Formula & Space group & Theory & ω_p [eV] & rms Fermi velocity ⟨v_F²⟩^(1/2) [×10⁵ m/s] & Product of electrical resistivity ρ and carrier mean free path λ [×10⁻¹⁶ Ω m²] & Smallest principal plasma frequency [eV] & Largest principal plasma frequency [eV] & Product of resistivity and electron mean free path along the most favourable axis [×10⁻¹⁶ Ω m²] \\
\hline
Mn3Fe(PO4)6 & R3, rhombohedral & r2SCAN+U & 0.51 & 0.52 & 106 & 0.45 & 0.63 & 74.7 \\
Bi2MnSbO8 & Cmmm, orthorhombic & r2SCAN+U & 2.29 & 3.71 & 37.4 & 1.55 & 3.15 & 20.0 \\
NbVMo & Imma, orthorhombic & r2SCAN & 4.34 & 5.02 & 14.0 & 4.09 & 4.74 & 12.4 \\
Ti5In2Al & I4/mmm, tetragonal & r2SCAN & 2.18 & 1.88 & 22.3 & 1.30 & 2.50 & 17.7 \\
CoNi & Pmmn, orthorhombic & r2SCAN & 6.20 & 4.90 & 9.26 & 6.13 & 6.28 & 8.64 \\
TaNb14Mo & P4/mmm, tetragonal & r2SCAN & 7.58 & 5.45 & 5.07 & 7.54 & 7.59 & 5.05 \\
CaIn & I4/mmm, tetragonal & r2SCAN & 4.00 & 6.58 & 21.3 & 2.87 & 5.61 & 10.9 \\
YAgGa & Imm2, orthorhombic & r2SCAN & 3.46 & 5.08 & 22.2 & 3.04 & 3.66 & 17.1 \\
NbCrB4 & Immm & r2SCAN & 3.15 & 3.56 & 19.4 & 2.94 & 3.48 & 16.3 \\
Cu7GaSi2 & I4/mmm, tetragonal & r2SCAN & 7.12 & 9.63 & 9.72 & 4.80 & 8.04 & 7.66 \\
Tl6TaCl12 & R-3, rhombohedral & r2SCAN+rVV10 & 0.95 & 1.26 & 74.5 & 0.22 & 1.15 & 50.9 \\
Rb2CaCu3F12 & C2/m, monoclinic & r2SCAN & 1.26 & 1.84 & 75.1 & 0.04 & 2.01 & 36.4 \\
Ti2AgGa & P4/mmm, tetragonal & r2SCAN & 3.41 & 3.28 & 15.3 & 2.80 & 3.67 & 13.5 \\
LaZn2 & P6/mmm, hexagonal & r2SCAN & 4.29 & 4.18 & 12.3 & 4.04 & 4.75 & 9.81 \\
MoCrCo & Imma, orthorhombic & r2SCAN & 3.21 & 2.78 & 14.3 & 3.04 & 3.36 & 13.2 \\
Mn4InGeC2 & P-6m2, hexagonal & r2SCAN & 2.32 & 3.04 & 28.7 & 1.33 & 2.69 & 21.8 \\
ScPdZn & I4mm & r2SCAN & 3.99 & 5.30 & 17.1 & 2.82 & 4.46 & 14.1 \\
HfTaC & Pnma, orthorhombic & r2SCAN & 3.84 & 4.23 & 15.0 & 2.87 & 5.16 & 8.92 \\
YMn2Al2C & P4/mmm & r2SCAN & 2.67 & 3.40 & 25.9 & 2.59 & 2.71 & 25.5 \\
Ag9Zn2Sn & P4/mmm & r2SCAN & 6.60 & 10.4 & 12.4 & 5.14 & 7.23 & 10.7 \\
Ca3RhIn3Sn2 & P-62m & r2SCAN & 3.65 & 4.60 & 19.5 & 3.60 & 3.67 & 17.8 \\
Ti4Nb4Mo & I4/mmm, tetragonal & r2SCAN & 3.96 & 2.69 & 9.10 & 2.90 & 5.50 & 4.87 \\
La2Pd4AgSb3 & P-4m2, tetragonal & r2SCAN & 3.50 & 5.62 & 23.5 & 2.08 & 4.03 & 17.9 \\
Ba2ScPd3Sb4 & P-4m2, tetragonal & r2SCAN+rVV10 & 2.71 & 4.62 & 38.5 & 1.24 & 3.20 & 29.1 \\
NbRh2Pd & P4/mmm, tetragonal & r2SCAN & 4.64 & 3.76 & 9.84 & 4.56 & 4.68 & 9.49 \\
ordered MnSe1.5S0.5 & Pm, monoclinic & r2SCAN+rVV10 & 2.04 & 3.67 & 46.3 & 2.00 & 2.09 & 42.2 \\
Pd12AgSn3 & P4/mmm, tetragonal & r2SCAN & 2.94 & 2.69 & 17.6 & 2.63 & 3.08 & 16.8 \\
Nb7Zn6 & R-3m, rhombohedral & r2SCAN & 2.14 & 2.71 & 31.0 & 1.72 & 2.33 & 27.1 \\
Hf4RhGa & I422, tetragonal & r2SCAN & 3.19 & 3.72 & 19.1 & 1.68 & 4.99 & 8.12 \\
Ca3Mg7Zn4 & C2/m, monoclinic & r2SCAN & 4.74 & 5.90 & 13.9 & 3.86 & 5.81 & 9.75 \\
Ti2AgC & P63/mmc, hexagonal & r2SCAN & 3.01 & 2.81 & 17.0 & 2.51 & 3.22 & 14.8 \\
Y6Se3S2 & C2/m & r2SCAN & 2.75 & 4.02 & 28.0 & 2.23 & 3.18 & 22.5 \\